## D022 VPt3, no spin
r2SCAN results
remark: doubtful: it includes the strain energy of another functional's geometry
energy difference E − EFM (reference initialized as FM): 84.03 meV per V atom

## Sc2V2AsP3O16 (space group Cm), no spin
PBEsol results
energy difference E − EFM (reference initialized as FM): 625.0 meV per V atom

## VSn2PtS8 (space group P-3m1), no spin
LDA results
remark: doubtful: it includes the strain energy of another functional's geometry
energy difference E − EFM (reference initialized as FM): 109.0 meV per V atom

## MgVN2 (space group R-3m), no spin
HSE06 results
remark: doubtful: it includes the strain energy of another functional's geometry
energy difference E − EFM (reference initialized as FM): 374.8 meV per V atom

## Ca2VO4 (space group Pbam), no spin
BLYP results
remark: doubtful: it includes the strain energy of another functional's geometry
energy difference E − EFM (reference initialized as FM): 415.0 meV per V atom

## VPt2S2Se4 (space group P-3m1), no spin
LDA (VWN) results
remark: doubtful: it includes the strain energy of another functional's geometry
energy difference E − EFM (reference initialized as FM): 214.1 meV per V atom

## V3Zn (space group Pm-3m), spins alternating (111) planes
optB88-vdW results
remark: doubtful: it includes the strain energy of another functional's geometry
energy difference E − EFM (reference initialized as FM): 1.22 meV per V atom

## VSe5 (space group Cmcm), no spin
r2SCAN+D3(BJ) results
energy difference E − EFM (reference initialized as FM): 389.3 meV per V atom

## BaAu2VSe4 (space group I222), no spin
LDA results
remark: doubtful: it includes the strain energy of another functional's geometry
energy difference E − EFM (reference initialized as FM): 88.62 meV per V atom

## VSeS (space group Pm), spins alternating (001) planes
r2SCAN+D3(BJ) results
remark: doubtful: it includes the strain energy of another functional's geometry
energy difference E − EFM (reference initialized as FM): 1.08 meV per V atom

## ordered Ta0.5Nb0.5VO3 (space group R3), no spin
rMS-RPBEl results
remark: doubtful: it includes the strain energy of another functional's geometry
energy difference E − EFM (reference initialized as FM): 783.3 meV per V atom

## ordered VPtSe2.5Te1.5 (space group P3m1), no spin
LDA results
remark: doubtful: it includes the strain energy of another functional's geometry
energy difference E − EFM (reference initialized as FM): 75.57 meV per V atom

## VOBr2 (space group Immm), spins alternating (110) planes
LDA results
remark: doubtful: it includes the strain energy of another functional's geometry
energy difference E − EFM (reference initialized as FM): -8.37 meV per V atom

## V2GeO6 (space group C2/m), no spin
r2SCAN results
energy difference E − EFM (reference initialized as FM): 241.9 meV per V atom

## In2VF6 (space group C2/m), spins alternating (001) planes
BLYP results
remark: doubtful: it includes the strain energy of another functional's geometry
energy difference E − EFM (reference initialized as FM): -5.70 meV per V atom

## VPt2S6 (space group R-3), spins alternating (10-11) planes
HSE06 results
remark: doubtful: it includes the strain energy of another functional's geometry
energy difference E − EFM (reference initialized as FM): -236.7 meV per V atom

## K2VCl3F (space group Immm), spins alternating (110) planes
r2SCAN results
remark: doubtful
energy difference E − EFM (reference initialized as FM): -37.10 meV per V atom

## VTeS (space group P2/m), spins alternating (010) planes
HSE06+D3(BJ) results
remark: doubtful: the cells may be in different spin or electronic states, so their differences needn't come from the stated change
energy difference E − EFM (reference initialized as FM): -48.88 meV per V atom

## HfZrVTe6 (space group Cm), spins alternating (010) planes
rVV10 results
remark: doubtful
energy difference E − EFM (reference initialized as FM): 5.56 meV per V atom